DFT results

* gaseous HNsBu2, name: di-sec-butylamine: r2SCAN-D4//ωB97X-D3(BJ) ionization energy (adiabatic) 7.32 eV
* gaseous CH2FCHCH: ωB97M-V//ωB97X-D3(BJ) (remark: not checked against measurements) adiabatic ionization energy (rearranged cation) 7.80 eV
* gaseous Co(OH), name: hydroxocobalt: r2SCAN-D4//ωB97X-D3(BJ) (remark: not checked against measurements) ionization energy (adiabatic) 8.06 eV, electron affinity (vertical) 1.17 eV, adiabatic electron affinity (EA_a) 1.20 eV, vertical photodetachment energy of the anion 1.31 eV
* gaseous FeF2(CO)2, name: dicarbonyldifluoroiron: ωB97M-V//ωB97X-D3(BJ) (remark: not checked against measurements; a ground state's spin is unsure) ionization energy (adiabatic) 9.25 eV
* gaseous Ir(C2Me2), name: (2-butyne)iridium: ωB97M-V//ωB97X-D3(BJ) (remark: not checked against measurements; a ground state's spin is unsure) ionization energy (adiabatic) 6.88 eV
* gaseous Hdmae, name: 2-dimethylaminoethanol: r2SCAN-D4//ωB97X-D3(BJ) ionization energy (adiabatic) 7.34 eV
* gaseous CoO(OH)2, name: dihydroxooxocobalt: B2GP-PLYP-D3(BJ)//ωB97X-D3(BJ) (remark: not checked against measurements) adiabatic ionization energy (rearranged cation) 9.33 eV, electron affinity (vertical) 2.91 eV, adiabatic electron affinity (EA_a) 3.43 eV, vertical photodetachment energy of the anion 3.99 eV
* gaseous WCp(CO)2, name: dicarbonyl(cyclopentadienyl)tungsten: B2GP-PLYP-D3(BJ)//ωB97X-D3(BJ) (remark: not checked against measurements; a ground state's spin is unsure; spin-contaminated) ionization energy (adiabatic) 6.77 eV
* gaseous FeH2(CO)4, name: tetracarbonyldihydridoiron: ωB97M-V//ωB97X-D3(BJ) (remark: not checked against measurements; a ground state's spin is unsure) adiabatic ionization energy (rearranged cation) 7.53 eV
* gaseous CF4, name: carbon tetrafluoride: r2SCAN-D4//ωB97X-D3(BJ) (remark: not checked against measurements) adiabatic IP (cation fragments into a weakly bound complex) 14.31 eV